DFT results

formula & symmetry & system & functional & remark & result \\
\hline
gas-phase dissociative electron attachment e⁻ + ZnMe(SiMe3) → ZnMe + SiMe3⁻ & - & - & PBE0-D3(BJ)//ωB97X-D3(BJ) & not checked against measurements & thermochemical onset at 0 K 2.07 eV \\
the reaction CH2CHC(O)CHCHCHC* → CH2CHC(O)CHCCHC* + H* on Rh(111) & - & - & r2SCAN+rVV10//rev-vdW-DF2 & the same calculation in rev-vdW-DF2 missed its lab check; the slab's lower magnetic state isn't used & activation energy from the adsorbed reactant 0.58 eV \\
the aqueous cleavage of the Ge-Sn bond of Ge(OH)3-SnH3 (a cluster model of GeSn) by HF & - & 3 further explicit waters, etchant at 1 mol/L, associative path & LC-ωPBE-D3(BJ)/SMD//B3LYP-D4 & this method missed its lab check; the vibrations don't confirm a saddle & relative free energy of TS2 at 25 °C (Ge-Sn cleavage, separated reactants taken as zero) 144.6 kJ/mol \\
thermal ALD of MoSi2 on Si-terminated hexagonal MoSi2(10-11) from MoCl4, then SiHCl3, then H2 & - & doses: 10 Pa for 2 s then 100 Pa for 10 s then 100 Pa for 10 s, with 5 s purges & a mean-field microkinetic model on optB88-vdW//rev-vdW-DF2 (worse than guessing on published processes) & this model missed its lab check; some by-products' volatility is assumed; saturation is unsure, as dense layers rebuild the surface; no growth of MoSi2; that may be false, as this functional puts deposition too far uphill & net growth per cycle (GPC) of Mo at 100 °C 0.00 atoms/nm²; net growth per cycle (GPC) of Si at 100 °C 0.00 atoms/nm² \\
amorphous InGaZnO4 (cooled at 270 K/ps) & - & O atom (bonded to 2 In and 2 Ga at 1.92 to 2.18 Å), defect-free, quenched sample 4 & r2SCAN with semicore states & such values missed their lab check; a learned potential made the glass & C_Q (e²qQ/h) of ¹⁷O 1.28 MHz \\
wurtzite-type GaN with ytterbium substituted on 8.33% of the cation sites & - & relaxed lattice parameters and positions (zero stress), one Ga44Yb4N48 SQS, no configurational averaging & r2SCAN+rVV10 & not checked against measurements & ε_⊥(0) relative to c at fixed strain 9.87; static dielectric constant along c at fixed strain 11.23 \\
adsorbate-free Ir(111) & - & C atom (bonded to H and 2 C, and to Ir of the surface; one of 6 alike) of intact adsorbed benzene, θ = 0.98 nm⁻² & RPBE ΔSCF on r2SCAN+rVV10 geometries & not checked against measurements & core-level C 1s binding-energy shift (relative to C bonded to H and 2 C in gaseous C6H6, after adding the adsorbate-free surface's work function) -0.60 eV \\
amorphous Ga-Zn oxide (Ga:Zn = 1:5) & - & Zn atom (with a share of the trapped electrons; neighbours O at 1.99, 1.99 and 2.04 Å; nearest metal Ga at 2.41 Å; 4.89 Å from the defect) at an O vacancy holding one H (charge -1; as H on metal; the missing O was bonded to 1 Ga and 2 Zn; nearest metals Zn at 1.8 Å, Zn at 2.1 Å, Zn at 2.7 Å, Zn at 2.7 Å and Ga at 2.9 Å) & r2SCAN & not checked against measurements; a learned potential made the glass; metals trap two of the electrons, and in HSE06 such forms are almost never as stable as charge +1; without the cell's charged background, about 0.2 eV higher per unit of positive charge; with the core hole its sign may differ & initial-state contribution to the Zn 1s binding energy shift from the average over Zn atoms in the defect-free film 0.74 eV; Zn 1s BE shift (initial state only, same atom, defective minus pristine) 0.75 eV \\
aqueous-phase scission of the silicon–oxygen bond in SiF3-OSi(OH)F2 (a molecular model for SiO2) by HF & - & 1 M etchant, 3 more waters treated explicitly, associative channel & ωB97M-V/SMD//B3LYP-D4 & this method missed its lab check & Gibbs free energy of TS4 (Si–O cleavage and H transfer) relative to the separated reactants at 25 °C 5.8 kJ/mol; Gibbs energy ΔG of the post-reactive complex relative to the reactants at infinite separation (25 °C) 4.5 kJ/mol \\
H/4H-SiC(0001) (1 ML, atop Si) & - & O atom (in H2O, which has no bond to the surface; bonded to 2 H; accepting an H bond from O) of reacted H2O2 (split into OH (with H from the slab, on Si) and H2O (with no bond to the surface)), θ = 1.02 nm⁻² & HSE06 ΔSCF on r2SCAN+rVV10 geometries & other products may be lower & O 1s core-electron binding energy (CEBE) from the adsorbate-free substrate's vacuum level on a scale anchored to one measured line 539.26 eV \\
adsorbate-free Mo(110) & - & C atom (in C4H9S; bonded to 3 H and C) of reacted BuSH (split into C4H9S (on Mo) and H (on Mo)), θ = 0.89 nm⁻² & r2SCAN ΔSCF on r2SCAN+rVV10 geometries & its lab check passed, but had no case like this; other products may be lower; the hole is probably overscreened in this small cell & C 1s BE (vs. E_F, one-point calibration to experiment) 284.79 eV \\
reaction Ru(C6H6)(chd)* → Ru(chd)* + C6H6* on Ru(0001) precovered with 5.0 O per nm² & - & 1.59 nm² cell, chd: 1,3-cyclohexadiene & rev-vdW-DF2 & this method missed its lab check on clean surfaces' barriers; DFT didn't follow the whole path; the saddle is mainly another motion than the bond's breaking & activation energy from the adsorbed reactant 1.26 eV \\
P42/nmc tetragonal ZrO2 containing 6.25% germanium on the metal sites & - & epitaxial constraint: polar phase (001), biaxial strain +3%, orientation of lowest energy for this phase, 1 SQS, Zr30Ge2O64 & r2SCAN+rVV10 & the tetragonal cell is distorted, and is tetragonal only on average & Z*(Ge), mean 4.17 e; Z*(Zr), mean 5.19 e; Z*(O), mean -2.56 e \\
clean copper (111) surface & - & tricarbonyl(trimethylenemethane)ruthenium adsorbed on a full inhibitor layer of CF3COOH (bound by CF3COOH → C2O2F3* + ½ H2; 6.1 per nm²), 1.48 nm² surface unit cell & rev-vdW-DF2//r2SCAN+rVV10 & not checked against measurements & E_ads of the molecule (negative = bound) -0.26 eV \\
amorphous Al2SiO5 & - & reaction Al-O + HF → Al-F + H-O of one molecule with one Al-O bond, mean over 2 typical bonds & PBE0-D3(BJ) on r2SCAN+rVV10 geometries & barely checked against measurements; a learned potential made the glass; probably about 0.2 eV too low, to judge by coupled cluster on molecules; the search is unsure in glasses with a metal; many such bonds gave no path; the molecule may have easier ways to react; a higher saddle may lie on the way; at some sites a higher saddle may lie on the way & transition state energy E_TS (referenced to the free gas and pristine glass) 1.06 eV \\
Ta & Im-3m & Mo on Ta's site next to a vacancy of Ta, in the lowest form on its migration path & PBEsol & this method missed its lab check & relaxation volume -10.4 Å^3 \\
gas-phase reaction Sc(nacnac)3 → Sc(nacnac)2 + nacnac & - & nacnac: N,N'-dimethyl-2,4-pentanediiminato & a collision-limit estimate on ωB97M-V//PBE0-D3(BJ) & not checked against measurements; the functionals disagree widely & log₁₀ of the upper-bound high-pressure-limit rate coefficient in s⁻¹ at 200 °C -25.9; log₁₀ of the upper-bound high-pressure-limit rate coefficient in s⁻¹ at 300 °C -17.5; log₁₀ of the upper-bound high-pressure-limit rate coefficient in s⁻¹ at 400 °C -11.6 \\
gaseous MoO2F⁻ & - & singlet, anion of: fluorodioxomolybdenum & r2SCAN-D4//ωB97X-D3(BJ) & - & E_el(S = 1) − E_el(S = 0) 0.13 eV \\
F⁻ attack on Si(SiH3)(OH)2–H (molecular model of silicon) in water with rupture of the Si–H bond & - & 1 M etchant, 3 more waters treated explicitly, associative channel & DLPNO-CCSD(T)/CBS//B3LYP-D4 plus ωB97M-V/SMD solvation & this method missed its lab check; the change with temperature is unreliable & log10(k_Eyring/s⁻¹) per bond at 80 °C with 1 mol/L etchant -0.5 \\
quartz (O2Si) & P3221 & F_i-Zr_Si pair, in the q = -1 charge state & r2SCAN & such values missed their lab check & initial-state O 1s core-level binding-energy shift relative to the perfect crystal (single atom 2.1 Å from the defect center, lower value of the 2 inequivalent sites at that distance) -2.05 eV; O 1s BE(defective) − BE(pristine), initial state only, single atom, higher-valued of 2 kinds of site at 2.1 Å from the defect centre -1.93 eV; initial-state O 1s core-level binding energy shift relative to the pristine crystal for an atom 2.4 Å from the defect center -1.43 eV; initial-state Si 2p core-level binding energy shift relative to the pristine crystal for an atom 2.8 Å from the defect center -1.20 eV; initial-state O 1s core-level binding-energy shift relative to the perfect crystal (single atom 3.0 Å from the defect center, lower value of the 2 inequivalent sites at that distance) -1.95 eV; O 1s BE(defective) − BE(pristine), initial state only, single atom, higher-valued of 2 kinds of site at 3.0 Å from the defect centre -0.99 eV \\
CuAu-I ordered InGaAs2 & P-4m2 & In on As's site, In and Ga in alternate (001) planes (the real alloy is mostly random), charge 0 & r2SCAN & - & atoms-in-molecules (AIM) charge of one arsenic atom 4.7 Å from the defect's center -0.69 e \\
clean TiN(100) surface & - & reaction RuO4 → RuO3* + O* at a full inhibitor layer of 1,2,4-triazole (bound by triazole → C2H2N3* + ½ H2; 5.6 per nm²), less one molecule per cell,, 1.78 nm² surface unit cell & r2SCAN+rVV10 & not checked against measurements; from a constrained structure, not a true saddle & apparent activation energy relative to the separated reactants -5.01 eV; barrier height measured from the adsorbed state 0.55 eV; change in transition-state energy due to the inhibitor (inhibited − uninhibited, most favorable site on each) 1.98 eV \\
an isolated pair of neutral H and Mo atoms & - & lowest electronic state found, relative to the separate atoms & scalar-relativistic r2SCAN & not checked against measurements & potential energy of interaction with the atoms 0.6 Å apart 63.32 eV; potential energy of interaction with the atoms 0.7 Å apart 36.81 eV; potential energy of interaction with the atoms 0.8 Å apart 21.68 eV; potential energy of interaction with the atoms 0.9 Å apart 12.61 eV; potential energy of interaction with the atoms 1 Å apart 6.941 eV; potential energy of interaction with the atoms 1.1 Å apart 3.298 eV \\
one Ni adatom on free-standing monolayer h-BN with a four-atom hole (one N and its three neighbours) whose 6 rim atoms are replaced by O & - & at the relaxed adatom position & r2SCAN+rVV10 & - & atoms-in-molecules (AIM) charge on Ni 0.05 e; Hirshfeld spin population of Ni, N↑ − N↓ 1.83 μ_B; spin moment of the whole cell (N↑ − N↓) 2 μ_B; nearest-neighbour Ni–O distance 2.13 Å \\